low-density a-InGaZnO4 (ρ = 5.53 g/cm³), O atom (neighbours Ga at 1.83 Å (which has 4 O), Ga at 1.92 Å (4 O), In at 2.06 Å (5 O); 1.38 Å from the defect) at an O vacancy (charge +2; the missing O was bonded to 1 In, 2 Ga and 1 Zn; nearest metals Ga at 2.1 Å, Ga at 2.2 Å, In at 2.5 Å, Zn at 2.8 Å and Ga at 3.7 Å), broadened by 1 eV, energy scale aligned to the experimental peak of ZnO / r2SCAN with a full core hole (remark: such values missed their lab check; a learned potential made the glass) / onset of the O K-edge absorption (where the cross-section reaches 0.25 Mb): 532.26 eV / centroid of the O K-edge absorption (over 528 to 548 eV): 539.15 eV / peak energy of the O K-edge absorption (1st of 5 peaks): 533.9 eV / peak energy of the O K-edge absorption (2nd of 5 peaks): 536.7 eV / peak energy of the O K-edge absorption (3rd of 5 peaks): 538.6 eV / peak energy of the O K-edge absorption (4th of 5 peaks): 544.1 eV